DFT-PBEsol run on magnesium hafnate (R32, No. 155) (remark: doubtful) finished: directional harmonic mean hole mass ⟨1/mh*⟩⁻¹ = 8.390 m₀
HLE17 run on CaMnSiCO6 (R3) finished: directional harmonic mean hole mass ⟨1/mh*⟩⁻¹ = 2.795 m₀, largest local magnetic moment (spin contribution) = 4.679 μB
DFT (LDA) run on SnHgSe2 (R3m, No. 160) finished: directional harmonic mean hole mass ⟨1/mh*⟩⁻¹ = 0.884 m₀, Hill-averaged shear modulus GH = 13.26 GPa, aggregate Young's modulus Y (VRH) = 33.06 GPa, C11 = 39.49 GPa, C12 = 14.20 GPa
DFT-r2SCAN run on La2WN4 (Fddd, No. 70) finished: directional harmonic mean hole mass ⟨1/mh*⟩⁻¹ = 1.336 m₀
r2SCAN+rVV10 run on Sr5Sb2OTe (P4/mmm, No. 123) finished: directional harmonic mean hole mass ⟨1/mh*⟩⁻¹ = 0.267 m₀
DFT-r2SCAN run on CaPbSSe (R3m, No. 160) finished: directional harmonic mean hole mass ⟨1/mh*⟩⁻¹ = 0.330 m₀
DFT-PBEsol run on Zn2SnSiSb2P2 (P1, No. 1) finished: directional harmonic mean hole mass ⟨1/mh*⟩⁻¹ = 0.152 m₀, Hill-averaged shear modulus GH = 35.28 GPa, aggregate Young's modulus Y (VRH) = 89.49 GPa, max. Γ phonon freq. (computed cell) = 436.8 cm^-1, formation energy referenced to the I-4 phases of Zn2SnSiP4 and Zn2SnSiSb4 = 25.39 meV atom⁻¹, VRH Poisson's ratio = 0.268
DFT-r2SCAN run on ordered Al0.75Ga0.25O (C2, No. 5) (remark: doubtful) finished: directional harmonic mean hole mass ⟨1/mh*⟩⁻¹ = 1.154 m₀
PBEsol+D3 run on CaZnOSe (P63mc) finished: directional harmonic mean hole mass ⟨1/mh*⟩⁻¹ = 0.372 m₀, Hill-averaged shear modulus GH = 32.39 GPa, aggregate Young's modulus Y (VRH) = 84.70 GPa, C11 = 127.9 GPa, C12 = 61.86 GPa
HLE16 run on MgZn4Te4Se (I-4, No. 82) finished: directional harmonic mean hole mass ⟨1/mh*⟩⁻¹ = 0.402 m₀
r2SCAN+SOC run on MgBeHg2Te4 (I-42m) finished: directional harmonic mean hole mass ⟨1/mh*⟩⁻¹ = 0.156 m₀
DFT-r2SCAN run on CaMg2AsBi (P3m1) finished: directional harmonic mean hole mass ⟨1/mh*⟩⁻¹ = 0.227 m₀
DFT-r2SCAN run on BaSr2In4O9 (R32, No. 155) (remark: doubtful) finished: directional harmonic mean hole mass ⟨1/mh*⟩⁻¹ = 1.337 m₀
DFT-r2SCAN run on Al2NP (P3m1, No. 156) (remark: doubtful: the gap is so narrow that the bands may be inverted) finished: directional harmonic mean hole mass ⟨1/mh*⟩⁻¹ = 0.422 m₀
DFT (LDA) run on Cd2Hg2ZnTe5 (Imm2) finished: directional harmonic mean hole mass ⟨1/mh*⟩⁻¹ = 0.078 m₀
LMBJ run on MgGaAlSe2Te2 (C2, No. 5) (remark: doubtful) finished: directional harmonic mean hole mass ⟨1/mh*⟩⁻¹ = 1.014 m₀
optB86b-vdW run on Mg2AgInSe4 (I-42m, No. 121) finished: directional harmonic mean hole mass ⟨1/mh*⟩⁻¹ = 0.346 m₀
r2SCAN+D3(BJ) run on Rb2Pd3Se4 (Fmmm) finished: directional harmonic mean hole mass ⟨1/mh*⟩⁻¹ = 0.951 m₀
DFT-r2SCAN run on Hf3Si4C7 (R3m, No. 160) (remark: doubtful) finished: directional harmonic mean hole mass ⟨1/mh*⟩⁻¹ = 2.426 m₀
r2SCAN+D3(BJ) run on SrCaW2O8 (I-4, No. 82) (remark: doubtful) finished: directional harmonic mean hole mass ⟨1/mh*⟩⁻¹ = 2.297 m₀
HISS run on CuAgCdSnS2Se2 (P1, No. 1) finished: directional harmonic mean hole mass ⟨1/mh*⟩⁻¹ = 0.366 m₀
DFT (LDA) run on ordered In0.5Ga0.5S (Pmn21, No. 31) finished: directional harmonic mean hole mass ⟨1/mh*⟩⁻¹ = 0.747 m₀
WC run on RbY2CsS4 (P-6m2, No. 187) finished: directional harmonic mean hole mass ⟨1/mh*⟩⁻¹ = 0.768 m₀
MS-B86bl run on Li3SO4F (P-43m, No. 215) (remark: doubtful) finished: directional harmonic mean hole mass ⟨1/mh*⟩⁻¹ = 6.089 m₀